Computed values

| formula | symmetry | system | theory | remark | result |
|---|---|---|---|---|---|
| Ge | Fd-3m | slip by 1/2[1-10] on (111), in the shuffle set, with 10×10²⁰ free holes per cm³ | HSE06 on r²SCAN geometries | not checked against measurements; the cell has little or no gap | unstable stacking fault energy (relaxed only along the normal) 1577 mJ/m² |
| Ru | Fm-3m | slip by 1/2[110] on (001) | LDA on r²SCAN geometries | not checked against measurements | unstable stacking fault energy (relaxed only along the normal) 1477 mJ/m² |
| Hf | P63/mmc | slip by 1/3[-12-10] on (10-10), under 2% tensile biaxial strain in the plane | DFT (r2SCAN) | not checked against measurements | unstable stacking fault energy (also relaxed sideways) 465 mJ/m²; fraction of the slip at the energy's maximum (also relaxed sideways) 0.61 |
| orthorhombic Ag3 Sn1 | No. 59 | glide by [001] on the (010) slip plane, interplanar spacing at the slip plane 2.40 Å, lattice parameters b < c < a | PBEsol on r²SCAN geometries | not checked against measurements | unstable stacking fault energy (relaxed only along the normal) 572 mJ/m² |
| cubic Al1 Fe1 | No. 221 | glide on (112) with slip vector 1/2[11-1] | LDA on r²SCAN geometries | not checked against measurements | unstable stacking fault energy (relaxed only along the normal) 1228 mJ/m²; fault energy after the whole slip (relaxed only along the normal) 616 mJ/m² |
| TiC | Fm-3m | slip by 1/2[1-10] on (110) | DFT (r2SCAN) | not checked against measurements | unstable stacking fault energy (relaxed only along the normal) 2409 mJ/m²; fraction of the slip at the energy's maximum (relaxed only along the normal) 0.5; greatest restoring stress (relaxed only along the normal) 26.64 GPa |
| InP | P63mc | slip by 1/3[2-1-10] on (0001), in the shuffle set | HSE06 on r²SCAN geometries | not checked against measurements | unstable stacking fault energy (also relaxed sideways) 987 mJ/m² |
| hexagonal Ga1 N1 | No. 186 | glide on (0001) with slip vector 1/3[1-100], glide set, p-type, free carriers 2×10²⁰ /cm³ | PBEsol on r²SCAN geometries | not checked against measurements | unstable stacking fault energy (relaxed only along the normal) 1790 mJ/m²; fault energy after the whole slip (relaxed only along the normal) 42.7 mJ/m² |
| cubic Cd1 Se1 | No. 216 | glide on (110) with slip vector 1/2[1-10] | PBEsol on r²SCAN geometries | not checked against measurements | unstable stacking fault energy (relaxed only along the normal) 589 mJ/m² |
| Cu3Ge | Pmmn | slip by [001] on (010), between atomic planes 2.08 Å apart, axes b < c < a | DFT (r2SCAN) | not checked against measurements | unstable stacking fault energy (relaxed only along the normal) 934 mJ/m²; fraction of the slip at the energy's maximum (relaxed only along the normal) 0.34; greatest restoring stress (relaxed only along the normal) 10.15 GPa |
| cubic C | No. 227 | glide on (111) with slip vector 1/2[1-10], shuffle-type slip, 2×10²⁰ h⁺/cm³ of free carriers | HSE06 on r²SCAN geometries | not checked against measurements | unstable stacking fault energy (also relaxed sideways) 9711 mJ/m² |
| tetragonal Al1 Ti1 | No. 123 | glide on (111) with slip vector 1/2[10-1] | LDA on r²SCAN geometries | not checked against measurements | unstable stacking fault energy (also relaxed sideways) 768 mJ/m² |